Computed values

According to PET-OMat-S (machine-learned potential), a (010) slab of orthorhombic Co5NiGa6 (Cmmm, orthorhombic) (12.0 Å film) has an E_surf of 1.23 J/m².
At the PBEsol level, rhombohedral Co2Pd2Ni (R3m, rhombohedral) shows a lowest q = 0 optical phonon frequency ν_opt (minus sign if imaginary) of 68.47 cm-1.
At the PBEsol level, Cu2ZrF8 (I422) shows a bulk modulus B of 47 GPa.
At the HSE06 level, a (11-20) slab of rhombohedral KLaSSe (R3m, rhombohedral) (4.3 Å film) shows a mean NN distance of 2.829 Å, an extent of the slab's atomic coordinates along the surface normal of 2.382 Å and a shortest interatomic distance d_min of 2.678 Å.
According to SevenNet-l3i5 (machine-learned potential), rhombohedral Co2PdNi4 (R3m, rhombohedral) has an atomic volume of 11.5 Å³/atom.
According to r2SCAN, a (110) slab of tetragonal Sr2PdAg (P4/mmm, tetragonal) (7.9 Å film) has an E_surf of 0.59 J/m².
At the PBEsol level, MgZrPdZn (F-43m) shows a lowest q = 0 optical phonon frequency ν_opt (minus sign if imaginary) of 107.2 cm-1.
According to PBEsol, Va_S^{×} in rock-salt NpS (32-atom cell) has an average outward displacement of the defect's nearest neighbors of -0.078 Å and a maximum host-atom displacement Δr_max of 0.078 Å.
At the SOGGA11-X level, Se_Cl in cubic Cs2TlRhCl6 (Fm-3m, cubic) (1 in 24) (remark: doubtful) shows a computed widest band gap in the vicinity of the Fermi level of 3.232 eV and a computed HOMO-LUMO gap of 3.232 eV.
According to HSE06, F_i^{×} in tetragonal Cs2MgCdP2 (P-4m2, tetragonal) (24-atom cell, from the pure elements) (remark: doubtful: it includes the strain energy of another functional's geometry) has a formation energy E_f of -3.14 eV.
At the PBEsol level, rhombohedral Ag2PbMnCl6 (R-3, rhombohedral) shows a c44 of 9.10 GPa, a maximum local spin moment of 4.417 μ_B, a Poisson's ratio (Hill) of 0.381, a polycrystalline longitudinal elastic wave velocity vl of 3.097 km/s, a S-wave velocity of the polycrystalline material of 1.360 km/s and a Debye temperature derived from elastic moduli of 156.3 K.
According to r2SCAN, C_N (site 1 of 4) in trigonal GaAl2N2P (P3m1, trigonal) (6.25% C) has a near-Fermi-level density of states (DOS, window half-width ≈ 0.4 eV) of 0.051 states/eV per atom.
At the HSE06 level, a (11-20) slab of hexagonal Ti4AlSnC2 (P-6m2, hexagonal) (7.7 Å film) shows a computed VBM–CBM gap of 0.00 eV.
According to LDA, a (11-20) slab of trigonal BaSbAsO6 (P312, trigonal) (10.3 Å film) has an ionisation energy of 6.86 eV.
At the HSE06 level, rhombohedral LiLuSe2 (R-3m, rhombohedral) shows a GH of 28.71 GPa, a Young's modulus (Voigt–Reuss–Hill average) of 71.08 GPa, a c11 of 105.1 GPa, a c12 of 26.89 GPa, a c13 of 19.75 GPa and a c33 of 72.04 GPa.
According to PET-OMAD-S (machine-learned potential), orthorhombic Mg2Rh (Cmcm, orthorhombic) has a lowest q = 0 optical phonon frequency ν_opt (minus sign if imaginary) of 67.47 cm-1.